First-principles data

Nb2 S7 Zr1 (P2₁/m) by r2SCAN+rVV10 (remark: the magnetic order is undecided) => largest local moment 0.42 μ_B, Js 0.09 T, magnitude of the spin polarization at the Fermi level 59 %, min(E_non-FM) − EFM 0.0 meV per magnetic atom